Computed values

o-HfO$_2$ [Pca2$_1$, no. 29], O$_{\mathrm{i}}$, net spin 0 μB at charge 0 and 1 μB at charge -1 | DD-r²SCAN (remark: a lower electronic state was found; one charge is never the lowest (negative U); from an extrapolated curve; such values missed their lab check) | energy released on relaxing charge state -1 from the equilibrium geometry of charge state 0 to its own: 4.18 eV | Huang–Rhys factor S for relaxation in charge state -1 from the geometry of charge state 0: 110
clean GaAs(110) surface, reaction AsH3(g) → AsH2* + H* (dissociative adsorption; AsH2 goes to the Al atom and H to the As atom) at two bonded surface atoms (bare Al and bare As), 1.35 nm² cell | transition-state theory on RPBE//r²SCAN+rVV10 (remark: r2SCAN+rVV10 missed its lab check on barriers; a higher saddle may lie on the way) | log rate (base 10, s⁻¹ per free site) with the gas at 1 Torr as the initial state, at 400 °C: -3.2 | log rate (base 10, s⁻¹ per free site) with the gas at 1 Torr as the initial state, at 550 °C: -2.1 | log rate (base 10, s⁻¹ per free site) with the gas at 1 Torr as the initial state, at 700 °C: -1.2
interstitial O in the SiO$_2$/Si(111) interface region, 0.6 Å into the Si from interface 1, bonded to 2 Si at charge 0, bonded to 2 Si at charge -2 | HSE06 hybrid DFT (remark: one site in one model; shallow levels aren't counted) | Fermi-level-independent charge state within the band gap of Si: 0.00 e
amorphous GaZnO_x (Ga/Zn = 1/1), O atom (bonded to 1 Ga and 2 Zn; 3.54 Å from the defect) at interstitial H (charge -1; as H on metal; nearest metals Zn at 1.7 Å, Zn at 1.8 Å, Ga at 3.0 Å, Ga at 3.1 Å and Ga at 3.1 Å) | LAK on r²SCAN geometries (remark: such values missed their lab check; a learned potential made the glass; usually not the lowest form at this charge) | ¹⁷O QCC (C_Q): 5.27 MHz
a-In–Ga–Zn–O with cation ratio In:Ga:Zn = 1:2:1, metal atom (of those within 4 Å) whose 1s level changes most at an O vacancy (charge +2) | LAK ΔSCF on r²SCAN geometries (remark: not checked against measurements; a learned potential made the glass; without the cell's charged background, about 0.2 eV higher per unit of positive charge; some sites aren't minima in HSE06; some sites include a lasting rearrangement of the glass) | avg. ΔBE(Ga 2p) (16 Ga sites, vs. mean Ga BE of the defect-free film): 0.59 eV | Ga 2p BE shift vs. the defect-free film's Ga mean (lowest of 16 Ga sites): 0.09 eV | highest gallium 2p binding-energy shift among the 16 sites occupied by gallium, with that element's mean in the defect-free film taken as zero: 1.13 eV | mean Ga 2p binding energy of the 12 sites bound to 4 O minus that of all Ga atoms in the defect-free film: 0.57 eV | mean Ga 2p binding energy of the 3 sites bound to 5 O minus that of all Ga atoms in the defect-free film: 0.47 eV | avg. ΔBE(In 3d) (6 In sites, vs. mean In BE of the defect-free film): 0.38 eV
the reaction Rh(cod)(Cp)* → Rh(cyclo[CCHCHCHCH])(cod)* + H* on Rh(111) precovered with 7.6 O per nm², 1.57 nm² cell, cod: 1,5-cyclooctadiene | RPBE//rev-vdW-DF2 (remark: the layer rearranges into a higher form than its reference, and a lower one may exist; the layer has a lower arrangement that the search missed; the search may have missed a lower arrangement of the layer; the reactant is unbound in this method, so this means little) | E$_a$ from the adsorbed reactant: 0.84 eV
bare monoclinic ZrO2(-111), ordered monolayer of the thiol C11H22S (R-SH → RS* + H*, R = undec-10-enyl, H* on a surface anion) | r²SCAN+rVV10 on rev-vdW-DF2 geometries (remark: not checked against measurements; a small difference, which magnifies errors; at one density or more, protons moved, so the layer isn't quite the equation's product) | differential reaction energy per molecule from 2.25 to 4.51 molecules/nm² (negative = favorable): -1.6 eV
Ru [P6$_3$/mmc, no. 194], suspended (0001)-oriented film, 2.99 nm in thickness,, 14 atomic layers, with 7.9 H atoms/nm² adsorbed in an ordered layer on the top face, 300 K, current along [1-100] | r2SCAN meta-GGA (remark: not checked against measurements) | ballistic conductance normalised to width: 54.3 G₀/nm | ballistic conductance per unit area: 1.41 ×10¹⁵ S/m² | ballistic conductance per unit area relative to bulk: 1.00 | conductivity normalised by its bulk value at the same constant τ: 0.833 | fraction of the adsorbate-free film's ballistic conductance along the same lattice direction: 0.956
amorphous InGaZnO4 of low density (4.75 g/cm³), O atom (neighbours Ga at 1.90 Å (which has 3 O), In at 2.21 Å (6 O), In at 2.23 Å (5 O), Zn at 2.35 Å (4 O); 2.82 Å from the defect) at an O vacancy holding one H (charge 0; as H on metal; the missing O was bonded to 2 In, 1 Ga and 1 Zn; nearest metals In at 1.9 Å, In at 2.5 Å, Zn at 2.6 Å, Ga at 2.9 Å and Zn at 3.4 Å) | LAK on r²SCAN geometries (remark: not checked against measurements; a learned potential made the glass; it may ionize in a larger cell; this form is never the stable one in HSE06) | isotropic hyperfine interaction constant of the ¹⁷O nucleus: -99.0 MHz | ¹⁷O hyperfine coupling A$_{xx}$ (smallest-magnitude principal value): -88.0 MHz | intermediate-magnitude principal component of the oxygen-17 hyperfine interaction: -89.0 MHz | principal ¹⁷O HFCC (largest in magnitude): -121 MHz
rutile GeO2 [P42/mnm], Co on Ge's site, charge -2, spin 3/2, about D2h symmetry, nucleus: Ge with 6 O at 1.81 to 1.96 Å, 3.4 Å from the atom with the most spin, mean of 4 alike | HSE06 hybrid DFT (remark: the isotropic part lacks core polarization) | ⁷³Ge isotropic HF parameter a: -0.92 MHz | b(⁷³Ge) (hyperfine tensor with A∥ = a + 2b): -0.07 MHz
polar orthorhombic (Pca21) Hf0.5Zr0.5O2 with Lu on 6.25% of the cation sites and compensating vacancies on 1.56% of the O sites, (111) film at +2% biaxial strain, one quasi-random Hf15Zr15Lu2O63 cell, uniform polarization reversal through the tetragonal structure | HSE06 on r²SCAN+rVV10 geometries | computed band gap (at the transition state): 5.3 eV
reaction Si$_2$Cl$_6$* → 2 SiCl$_3$* on Si-terminated Mo$_3$Si(110) precovered with 3.0 CO per nm², 1.35 nm² cell | rev-vdW-DF2 (remark: this method missed its lab check on clean surfaces' barriers; DFT didn't follow the whole path) | E$_a$ from the adsorbed reactant: 0.53 eV
α-Al$_2$O$_3$(0001) hydroxylated to 15.3 bridging OH/nm², reaction O-H* + O-Y(OH)2* → (O)2Y(OH)* + H2O (condensation; following O-H* + YCp3 → O-Y(C5H5)2* + CpH and then O-Y(C5H5)2* + H2O → O-Y(C5H5)(OH)* + CpH and then O-Y(C5H5)(OH)* + H2O → O-Y(OH)2* + CpH; the grafted Y is bonded to one O and two OH of the surface), 1.37 nm² cell | r²SCAN+rVV10 | zero-point energy correction to the activation energy: -0.06 eV | zero-point vibrational energy correction to the reaction energy with the products separated: -0.08 eV
hexagonal BN, (N$_{\mathrm{B}}$–N$_{\mathrm{B}}$) defect complex, at the measured lattice, charge -1, spin 1/2, about C1 symmetry, nucleus: N with 2 N at 1.42 Å, part of the defect and with the most spin | DD-PBE0 on HSE06 geometries (remark: a lower, rearranged state exists) | ¹⁴N isotropic hyperfine coupling constant: 50.0 MHz | ¹⁴N anisotropic hyperfine constant b (A∥ = a + 2b): 35.7 MHz | ¹⁴N quadrupole coupling constant e²qQ/h: 5.03 MHz | atomic spin population (Voronoi partitioning): 0.581 electrons
Mg_3 cluster on W(110) with a 1/2 ML (2×1) O overlayer in threefold hollows, lowest form found, including any reaction with the surface | r²SCAN+rVV10 (remark: this method missed its lab check; it reacts with the surface, and a lower structure may well be missing) | cluster binding energy per atom vs. separated adatoms on the surface (positive = bound): 0.34 eV | per-atom energy with the bulk metal as zero: -0.58 eV | energy released per atom on forming the adsorbed cluster from free gas-phase atoms (positive if exothermic): 2.40 eV
amorphous In-Ga-Zn oxide (In:Ga:Zn = 2:1:3), In atom (neighbours O at 2.07, 2.14, 2.19 and 2.24 Å; H at 1.89 Å; nearest metal Zn at 2.99 Å; 1.89 Å from the defect) at an O vacancy holding two H (charge +2; as one H on metal and a hydroxyl; the missing O was bonded to 4 In; nearest metals In at 2.2 Å, In at 2.2 Å, In at 2.5 Å, Zn at 3.0 Å and In at 3.1 Å) | r2SCAN meta-GGA (remark: not checked against measurements; a learned potential made the glass; includes a lasting rearrangement of the glass; without the cell's charged background, about 0.2 eV higher per unit of positive charge; with the core hole its sign may differ) | initial-state ΔBE(In 1s) vs. the In mean in the defect-free film: 0.39 eV | initial-state In 1s core-level binding energy shift relative to the same atom in the defect-free structure: 0.34 eV
gaseous TeMeCl, name: chloro(methyl)tellurium | G0W0@ωB97X-D3(BJ)//ωB97X-D3(BJ) | vertical ionization energy from occupied level 1 (counted from the HOMO, degenerate levels as one): 8.2 eV
hydroxylated hexagonal La$_2$O$_3$(0001) (10.0 OH/nm²), C atom (in C6H6N; bonded to N and 2 C) of the adsorbed product of the step OH* + aniline → NHPh* + H2O, coverage 0.83 per nm² | HSE06 ΔSCF on r²SCAN+rVV10 geometries (remark: its lab check passed, but had no case like this; one of several forms of this termination; the surface is metastable, as it has a lower form; the product may have lower forms; a little less sure, as it converged slowly) | C 1s binding energy (referenced to the vacuum level of the adsorbate-free surface, calibrated to one measured line): 289.46 eV
AlN, (Va$_{\mathrm{N}}$–Si$_{\mathrm{Al}}$) defect complex, charge -1, spin 1/2, about Cs symmetry, nucleus: Si with 3 N at 1.83 to 1.87 Å, part of the defect, 2.78 Å from the atom with the most spin | PBEsol on HSE06 geometries (remark: the isotropic part lacks core polarization) | isotropic ²⁹Si hyperfine parameter A$_{iso}$: 22.6 MHz | b(²⁹Si) (A∥ = a + 2b): -3.80 MHz
F_O-doped Zn$_2$SnO$_4$ (P$_{4122}$) at 3.12% site fraction, 1.5×10²¹ F/cm³, periodic array of neutral dopants, site beside 3 Zn and 1 Sn, at the undoped r2SCAN lattice, site symmetry 1, no spin-orbit coupling | r2SCAN meta-GGA (remark: not checked against measurements; another form is close in energy, and other methods may prefer it) | valence band edge shift due to doping (lowest split component): -0.217 eV | spectral weight of the lowest sublevel of the split valence band edge: 8 % | energy shift upon doping of the second-lowest component of the split valence band maximum: -0.033 eV | spectral weight w of the second-lowest-lying state split from the VB edge: 41 % | shift upon doping of the third-lowest split VB-edge level: 0.022 eV | share of spectral weight in the third-lowest sublevel of the split VBM: 36 %
aqueous conversion of [Pb(H2PO4)2(H2O)3] (roughly square pyramidal, singlet, ligand bound by 2 phosphoryl O, protonated at phosphoryl O ×4) to [Pb(H2PO4)2(H2O)2] (seesaw, singlet, ligand bound by 2 phosphoryl O, protonated at phosphoryl O ×4), balanced by liquid water; ligand, in any protonation state: phosphate | ωB97M-V/SMD//B3LYP-D4 with no outer waters (remark: not checked against measurements) | ΔG° at 25 °C: -11.5 kJ/mol
MoO2Cl2 adsorbed on hydroxylated tetragonal SrTiO3(001), SrO-ended, with 3.3 OH that bridge two Sr and 3.3 lattice OH per nm², coverage 0.83 per nm², intact | r²SCAN+rVV10 (remark: the real surface's reconstruction is left out; the surface is metastable, as it has a lower form; at best metastable, as a reacted form is lower in r2SCAN+rVV10) | adsorption-induced deformation energy of the surface: 1.90 eV | adsorbate contribution to the deformation energy: 2.80 eV | interaction energy of the deformed adsorbate and surface: -8.13 eV | non-local van der Waals contribution to the adsorption energy: -0.49 eV | change in zero-point energy upon adsorption: 0.03 eV | highest harmonic vibrational frequency of the adsorbate: 930 cm-1
hexagonal CdS, Ag$_{\mathrm{i}}$ | r²SCAN+rVV10 with HSE06 band edges + a hydrogenic model with r²SCAN's band mass (remark: a lower state may be missing; less sure for a partly filled d or f shell) | (+/0) donor level above the valence band: 2.20 eV | (+/0) donor level below the conduction band: 0.03 eV
cubic Y$_2$O$_3$ [Ia$\bar{3}$, no. 206], Zn$_{\mathrm{Y}}$, charge +1, spin 1, on the Y site with 6 O at a mean 2.28 Å, about C2 symmetry, nucleus: Y with 6 O at 2.24 to 2.33 Å, 2.26 Å from the atom with the most spin, mean of 2 alike | HSE06 hybrid DFT (remark: a lower, rearranged state exists) | atomic spin population (Voronoi partitioning): -0.012 electrons | PAW-sphere s spin population of the atom: -0.002 electrons | site-projected net spin of p character (PAW sphere): -0.007 electrons | integrated d spin density inside the atomic PAW sphere: -0.014 electrons
CuAu-type In$_{0.5}$Ga$_{0.5}$As, (Zn$_{\mathrm{Ga}}$–Sn$_{\mathrm{In}}$) defect complex, an ordered alloy, in its lowest form at each charge | HSE06 hybrid DFT (remark: not checked against measurements) | relaxation volume in charge state 0: 0.4 Å3 | strain derivative of the formation energy in charge state 0 under tensile biaxial strain in the (001) plane: -16 meV/% | dE_f/dε for uniaxial stress along tetragonal [100], tension positive, charge state 0: -8 meV/%
hydrogenated amorphous carbon (a-C:H) with 36% H (modelled as C96H54), reaction C=C + HBr → C(Br)-CH of one molecule with one C=C bond, at one 1.32 Å bond picked as typical, with the attacked C bonded to 3 C, and the double bond's other C to 3 C at angles of 116° and 126° to the bond | r²SCAN+rVV10 (remark: barely checked against measurements; the glass is a bond-switching model; probably about 0.2 eV too low, to judge by coupled cluster on molecules) | barrier height ΔE‡ relative to the infinitely separated molecule and glass: 1.93 eV
amorphous In-Ga-Zn oxide (In:Ga:Zn = 1:1:4), O atom (neighbours Zn at 2.00 Å (which has 4 O), Zn at 2.02 Å (4 O), In at 2.21 Å (5 O), In at 2.34 Å (6 O)), defect-free, quenched sample 5, 1 eV broadening, energy scale calibrated to ZnO's measured peak | r²SCAN with half a core hole (remark: not checked against measurements; a learned potential made the glass) | absolute height of the 1st of 2 peaks in the oxygen K-edge absorption spectrum: 1.16 Mb | absolute height of the 2nd of 2 peaks in the oxygen K-edge absorption spectrum: 0.96 Mb
reaction AlH3(N(CH3)3)* → AlH3* + N(CH3)3* on Al-terminated Al3Ta(110) precovered with 17.9 Ta per nm², 1.4 nm² cell | harmonic transition-state theory on optB88-vdW//rev-vdW-DF2 (remark: the same calculation in rev-vdW-DF2 missed its lab check on clean surfaces' barriers; a bond is so stretched that an adsorbate may be little more than its pieces; an adsorbed state may be short-lived; it may split as it lands; may be too fast, as any rise to the separated fragments isn't counted; further bonds break past the saddle) | log10(k$_1$/s⁻¹), forward step, T = 200 °C: 4.3 | log10(k$_1$/s⁻¹), forward step, T = 300 °C: 5.8 | log10(k$_1$/s⁻¹), forward step, T = 400 °C: 6.9
β-Si3N4(0001) with 6.0 NH2 and 6.0 NH per nm², band of the scissor of NH2 bonded to Si (the higher in wavenumber of 2 such; one mode per cell) at the reacting site before the step N-HfCl(NH2)2* + NH3 → N-Hf(NH2)3* + HCl (earlier: HfCl4 binds at N-H and loses Cl as HCl, then NH3 replaces the grafted group's Cl with NH2, releasing HCl (twice)), 1.5 nm² cell | rev-vdW-DF2 (remark: not checked against measurements) | IR intensity per cell with the field normal to the surface: 20 km/mol
IrCl(CO)$_3$* → Ir(CO)$_3$* + Cl* on Ir(111) precovered with 7.8 Si/nm², 1.03 nm² cell | rev-vdW-DF2 (remark: this method missed its lab check on clean surfaces' barriers; a bond is so stretched that an adsorbate may be little more than its pieces; it may split as it lands; the surface itself rearranges) | E$_a$ from the adsorbed reactant: 0.01 eV
clean p(2×2)-reconstructed Si$_{0.5}$Ge$_{0.5}$(100) surface with asymmetric dimers, surface Ge atom (bonded to 2 Si and Ge, and to S of the adsorbate; 0.5 Å below the adsorbate-free surface's top heavy atom) beside reacted SF6 (split into F3S (on Ge), F (on Ge) and 2 × F (on Si)), coverage 0.82 per nm² | HSE06 ΔSCF on r²SCAN+rVV10 geometries (remark: its lab check passed, but had no case like this; one random arrangement of the alloy; a 3p hole stands in for the 3d one; other products may be lower) | Ge 3d5/2 binding energy (referenced to the vacuum level of the adsorbate-free surface, calibrated to one measured line): 34.53 eV | XPS chemical shift of Ge 3d5/2 from the substrate component: 0.59 eV
clean Al(110) + 13.3 Cl/nm², recoil ejection of AlCl from the surface, kick along the outward normal to the group fragment of 1 Al and 1 Cl as a whole with ligands that it shared with its neighbours, which has 6 Al-Al and 1 Cl-Al bonds to the surface and whose Al lies 5.69 Å below the highest atom, 0.90 nm² cell at 0 K, one trajectory after a recoil of 6.039 eV, the departing fragment being the kicked atoms with any ligands that hung on them, less any that have broken away | r²SCAN molecular dynamics (remark: may be off, as the trajectory didn't conserve energy well) | maximum restoring force on the departing fragment: 3.43 eV/Å | Δz of the departing fragment at the maximum restoring force: 1.25 Å